Calculated properties

| compound | system | method | remark | energy of the overall reaction per atom removed [eV] |
|---|---|---|---|---|
| (010)-oriented YF₃ surface | reaction Y* + 3 F* + SiCl4(g) → Y vacancy + YF2Cl(g) + SiFCl3(g) at a top Y atom (originally bonded to 8 F), surface unit cell of 1.66 nm² | HSE06-D3(BJ)//r²SCAN+rVV10 | r2SCAN+rVV10 missed its lab check on which materials etch | 5.48 |